- interstitially dissolved carbon at the asymmetric 86° boundary between (8 -9 1 5) and (4 -3 -1 -15) facing planes in hcp ruthenium, stability rank 26 (of 84 sites, from the most stable down) by ML interatomic potential, 0.97 solute atoms per nm² of area: DFT (PBEsol) (remark: not checked against measurements) segregation energy from its most stable site in bulk Ru (negative if bound) -0.93 eV